DFT results

formula & case & functional & remark & surface excess stress parallel to the cell edge of length 5.20 Å (positive values indicate tension) [N/m] & in-plane surface stress normal to the 5.20 Å lattice vector (positive = tensile) [N/m] & abs. shear surface stress (along the 5.20 Å cell axis) [N/m] \\
\hline
a free-standing (100) film of 8 cation layers cut from tetragonal (P42/nmc) ZrO2 & indexed on a 3.6 × 3.6 × 5.2 Å cell, with 3 HCl taken up on each face per 37 Å² cell & r2SCAN+rVV10 & not checked against measurements & -1.88 & 0.81 & 0.05 \\
nonpolar o-phase (Pbcn) HfO$_2$ (100) film with 6 layers of metal ions and vacuum on both sides & indexed on a 4.9 × 5.7 × 5.2 Å cell, with 1 H2O taken up on each face per 30 Å² cell & r2SCAN+rVV10 & not checked against measurements & -2.16 & -0.05 & 0.00 \\